First-principles data

At the r²SCAN level, an unsupported (110) film with a thickness of 1.05 nm, made of RhAl (rhodium aluminide) [Pm-3m, No. 221] (5 atomic layers, with 8 F atoms/nm² adsorbed in an ordered layer on the top face) (remark: not checked against measurements) shows a surface binding energy per adsorbed F atom with respect to ½ F2 (negative if favourable, not ZPE-corrected) of -3.72 eV.

According to scalar-relativistic CCSD(T), a pair of neutral Al and Br atoms in vacuum (lowest electronic state found, head-on collision, by centre-of-mass energy) (remark: not checked against measurements) has a turning-point distance for a collision energy of 1000 eV of 0.489 Å and a turning-point distance for a collision energy of 3000 eV of 0.3206 Å.

According to ωB97X-D3(BJ), gaseous HfF3⁻ (singlet, anion of: hafnium trifluoride) has an E_ZPE of 0.124 eV.

At the r²SCAN level, an O atom (bonded to 2 Ga and 1 Zn; 3.69 Å from the defect) at interstitial H (charge +1; as a hydroxyl; nearest metals Ga at 2.3 Å, Zn at 2.3 Å, Ga at 2.4 Å, Ga at 2.6 Å and Zn at 2.8 Å) in amorphous Ga-Zn-O with Ga:Zn = 1:1 (remark: not checked against measurements; a learned potential made the glass; without the cell's charged background, about 0.2 eV higher per unit of positive charge; with the core hole its sign may differ) shows an initial-state ΔBE(O 1s) vs. the O mean in the defect-free film of 0.72 eV and an initial-state O 1s core-level binding energy shift relative to the same atom in the defect-free structure of 0.38 eV.

At the RPBE level, an individual Cu ad-atom on Cu(111) whose topmost layer has one in four atoms replaced by Cr (remark: not checked against measurements; the added element's arrangement is assumed) shows an adatom migration barrier for hopping in the most favourable direction of 0.235 eV.

According to a collision-limit estimate on CCSD(T)//PBE0-D3(BJ), the gas-phase reaction [RhCl(CO)2]2 → 2 RhCl(CO)2 (remark: not checked against measurements) has a log₁₀ of the upper-bound high-pressure-limit rate coefficient in s⁻¹ at 200 °C of -7.6, a log₁₀ of the upper-bound high-pressure-limit rate coefficient in s⁻¹ at 300 °C of -2.7 and a log₁₀ of the upper-bound high-pressure-limit rate coefficient in s⁻¹ at 400 °C of 0.7.

At the PBE0-D3(BJ)/SMD//B3LYP-D4 level, the aqueous cleavage of the Si-Si bond of SiH-Si at a corner of a ten-atom cage cut from silicon and capped with H, as on a (111) face (a cluster model of silicon) by water (3 further explicit waters, in pure water, associative path) (remark: this method missed its lab check) shows a G_rel of the reactant complex (RC) at 25 °C, with the infinitely separated reactants set to zero of 19.8 kJ/mol, a G(first intermediate, adduct) − G(separated reactants) at 25 °C of 111.3 kJ/mol, a free energy of the Si–Si cleavage transition state TS2 at 25 °C relative to the reactants at infinite separation of 131.2 kJ/mol, a G_rel of intermediate 2 after bond scission and attachment of a new group to the center (25 °C, reference: separated reactants) of 127.9 kJ/mol and a Gibbs free energy of the product complex relative to the separated reactants at 25 °C of 0.4 kJ/mol.

According to RPBE ΔSCF on r2SCAN+rVV10 geometries, a C atom (bonded to 3 H and C; one of 2 alike) of intact adsorbed AlMe2(OiPr) on clean Ir(111) surface (coverage 0.98 per nm²) (remark: its lab check passed, but had no case like this; partly dissociated, with a bond stretched by over 18%) has a C 1s core-electron binding energy (CEBE) from E_F on a scale anchored to one measured line of 284.39 eV.

According to rev-vdW-DF2 on r2SCAN+rVV10 geometries, one triplet O2 molecule in low-density amorphous form of SiO2 (remark: not checked against measurements; the glass is a bond-switching model; the search can miss sites where the gas takes an electron or reacts; in some cells the top is approximate, as no saddle converged, or what the saddle joins is unconfirmed) has a median permeation activation energy E_P (5 cells, maximum along the most favorable pathway through the glass, measured from the free gas) of -0.13 eV and an energy barrier for diffusion along the easiest path through the glass (highest point minus lowest-energy site, median of 5 supercells) of 0.12 eV.

At the RPBE//rev-vdW-DF2 level, CH2OH on the Al-terminated (001) surface of θ-phase CuAl2 (remark: the same calculation in rev-vdW-DF2 missed its lab check) shows a formation energy w.r.t. CH4(g) + H2O(g) + H2(g) of 1.36 eV.

At the PBE0-D3(BJ)//ωB97X-D3(BJ) level, the gas-phase ion-pair formation e⁻ + OsMe2 → OsMe⁺ + CH3⁻ + e⁻ (remark: not checked against measurements) shows a thermochemical onset at 0 K of 10.49 eV.

According to r²SCAN, an O atom (bonded to 2 In, 1 Ga and 1 Zn; 2.71 Å from the defect) at an O vacancy holding one H (charge +1; as H on metal; the missing O was bonded to 1 In, 1 Ga and 1 Zn; nearest metals Ga at 1.7 Å, Zn at 2.1 Å, In at 2.1 Å, In at 3.6 Å and In at 3.8 Å) in non-crystalline In–Ga–Zn oxide with [In]:[Ga]:[Zn] = 2:1:1 (remark: such values missed their lab check; a learned potential made the glass) has an electric quadrupole coupling constant C_Q of the O-17 nucleus of -1.66 MHz and an asymmetry parameter η of the electric field gradient tensor of 0.69.